DFT results

| formula | space group | system | method | remark | result |
|---|---|---|---|---|---|
| Cs2 O6 Ru1 Sc1 | #225 | - | MACE-MPA-0 (machine-learned potential) | - | lowest optical phonon frequency at Γ (imaginary shown as negative) 66.67 1/cm |
| Ni3B2 | Immm | -1% uniaxial strain along [001] | PBEsol | - | N(E) within ~0.2 eV of E$_{F}$ 0.421 states/eV per atom; energy relative to the unstrained structure 0.673 meV atom⁻¹; applied uniaxial stress (σ > 0 for tension) -2.336 GPa |
| Ta2Co2AlSb | I-42d | - | SevenNet-0 (machine-learned potential) | without LO-TO splitting | top zone-centre optical mode 262 1/cm |
| Ca1 Cu1 La1 S3 | #63 | - | r2SCAN | - | heat of formation -1.91 eV/atom |
| Ti5Al11 | P4mm | - | PET-OMAD-S (machine-learned potential) | - | heat of formation -0.41 eV/atom |
| Ag1 Au5 Sb1 | #123 | - | HSE06 | - | N(E) within ~0.2 eV of E$_{F}$ 0.340 states/eV per atom |
| C1 Ge1 Si8 | #160 | - | r2SCAN | - | N(E) within ~0.2 eV of E$_{F}$ 0.041 states/eV per atom |
| C6 Fe1 P6 Pb2 | #147 | - | HISS | - | calculated lowest direct bandgap 1.958 eV |